DFT results

## tetragonal Pt2CaO4 (space group No. 131), neutral Pt on the Ca site, relative to the pure elements, supercell of 28 atoms
DFT-PBEsol results
defect formation energy: 7.47 eV

## Cd3ZnSe2Te2 (space group Pmm2), neutral Zn-on-Cd antisite (site 3 of 3), 32-atom cell, from the pure elements
r2SCAN+SOC results
remark: doubtful: it includes the strain energy of another functional's geometry
defect formation energy: 0.03 eV

## triclinic BiSb5SeTe8 (space group No. 1), neutral Te vacancy (site 8 of 8), relative to the pure elements, supercell of 30 atoms
rVV10 results
defect formation energy: 1.62 eV

## orthorhombic Sc4Se3S (space group No. 65), neutral Se vacancy (site 1 of 2), relative to the pure elements, supercell of 32 atoms
DFT-HSE06 results
remark: doubtful: it includes the strain energy of another functional's geometry
defect formation energy: 3.91 eV